La2Ni3Bi4 in P4mm, #99 / r2SCAN+rVV10 / net spin moment: 0.0 μB/atom
Sc4PbCBi in I4mm, #107 / linear response in r2SCAN / electron-phonon coupling constant λ (r2SCAN): 0.28
Y2Zn3Si in P3m1, #156 / r²SCAN / calculated bandgap: 0.0 eV
CsAc(CO3)2 in C2/c / PBE0 / PBE0 band gap: 7.67 eV
Pb2YSbO6 in Fm-3m, #225 / r²SCAN / calculated bandgap: 2.9 eV
InGa2AsP2 in Cm, #8 / r2SCAN+rVV10 / DOS effective mass of electrons m_de: 0.09 m₀ / lightest principal electron mass: 0.09 m₀ / electron effective mass in the heaviest direction: 0.10 m₀ / vertical energy gap from the conduction band edge to the next band up: 0.93 eV / valence-band DOS effective mass: 0.61 m₀ / smallest principal effective mass of holes: 0.19 m₀
MgInGaTe4 in I-4 / r2SCAN+rVV10 with independent particles and r2SCAN+rVV10's gap / high-frequency dielectric constant ε_∞ in the independent-particle approximation: 8.52 / polarization anisotropy of the absorption onset: 0.25 eV
PbHgO2 in R-3m, #166 / optB86b-vdW / calculated density: 8.79 g/cm^3 / signed distance to the hull of all other phases (positive above): 36 meV per atom